Q: What does rev-vdW-DF2 give for a Cl_Te center (site 1 of 4) in Pd2TiTe4Se2 (P3m1) (1-in-16 replacement) (remark: doubtful: it includes the strain energy of another functional's geometry)?
A: The substitution energy is -1.03 eV.

Q: What does PBE give for the ordered Mg0.5Zn0.5O(001) surface (I4_1/amd) (6.5 Å thick film)?
A: The CBM depth below vacuum is 3.34 eV.